Simulation summary

With r2SCAN, we obtain for the B-O interstitial pair in molybdenum (Im-3m) (108-site supercell, 2.84 Å apart, sharing 2 host neighbours, B beside 6 Mo, O beside 4 Mo) (remark: not checked against measurements; the interaction reaches far, so further shells and periodic images may matter) a binding energy Eb (positive values indicate an attractive interaction) of 0.365 eV.
Calculations on interstitial N paired with Si substituting for Ru in ruthenium (P63/mmc) (96-site supercell, 4.50 Å apart, sharing 1 host neighbour, N beside 6 Ru) with RPBE on rescaled r²SCAN geometries (remark: not checked against measurements; the interaction reaches far, so further shells and periodic images may matter) yield a binding energy Eb (positive values indicate an attractive interaction) of 0.092 eV.
Calculations on the C-H interstitial pair in ruthenium aluminide (Pm-3m) (CsCl type structure, 108-site supercell, 2.37 Å apart, sharing 2 host neighbours, C beside 2 Al and 4 Ru, H beside 2 Ru and 2 Al) with PBEsol on rescaled r²SCAN geometries (remark: not checked against measurements) yield a binding energy Eb (positive values indicate an attractive interaction) of -0.028 eV.
Calculations on interstitial O paired with Mn substituting for Co in cobalt (Fm-3m) (108-site supercell, 1.84 Å apart, sharing 3 host neighbours, O beside 3 Co) with r2SCAN (remark: not checked against measurements; r2SCAN overstates cobalt's moment) yield a binding energy Eb (positive values indicate an attractive interaction) of -0.851 eV.
Calculations on the Ni_Cu–F_Cu defect pair in copper (Fm-3m) (108-site supercell, 3.00 Å apart, on lattice sites 2.53 Å apart, sharing no host neighbours) with RPBE on rescaled r²SCAN geometries (remark: the same calculation in r2SCAN missed its lab check on indium's pairs in Cu and Ag) yield a binding energy Eb (positive values indicate an attractive interaction) of -0.115 eV.
Calculations on the H_i-O_Ni defect pair (O off-center) in nickel monosilicide (Pnma) (MnP type structure, 96-site supercell, 2.53 Å apart, sharing no host neighbours, H beside 1 Si and 2 Ni, O beside 3 Si) with r2SCAN (remark: not checked against measurements; may include binding to the vacancy beside O) yield a binding energy Eb (positive values indicate an attractive interaction) of 0.461 eV.